Calculations on the (001) surface plane of monoclinic CsYP2O7 (cesium yttrium pyrophosphate) in P21/c, #14 (terminated by O over O and Cs, from the bulk band edges) with r²SCAN yield an ionization energy of 7.33 eV.
With r²SCAN, we obtain for the (110) surface plane of monoclinic Ag2CdSiSe2S2 in C2, #5 (terminated by half a plane of Cd over S, from the bulk band edges) an ionization energy of 5.55 eV.
With HSE, we obtain for the (21-34) surface plane of rhombohedral LuBi3O6 in R-3, #148 (terminated by O over O and Bi2O, from the bulk band edges) an ionization energy of 5.15 eV.
With HSE, we obtain for the (20-1) surface plane of monoclinic Y2Ag3BiS6 in C2/m, #12 (terminated by half a plane of Ag over Ag and 3 S, from the bulk band edges) an ionization energy of 4.85 eV.